PBE+D3(BJ) run on trigonal ordered AlTe₀.₂₅Se₀.₅S₀.₂₅ (space group P3), biaxial ε_∥ = +2%, (0001) plane finished: m_e* = 0.45 m_e